First-principles data

## diamond cubic Si (Fd-3m), In on Si's site next to a vacancy of Si, charge -1, spin 1, about D3d symmetry, nucleus: Si with 4 Si at 2.35 to 2.36 Å, 3.91 Å from the atom with the most spin, mean of 12 alike
HSE results
net spin on the atom (in its Voronoi cell): 0.018 electrons
net s spin on the atom (in its PAW sphere): 0.001 electrons
net p spin on the atom (in its PAW sphere): 0.008 electrons
net d spin on the atom (in its PAW sphere): 0.001 electrons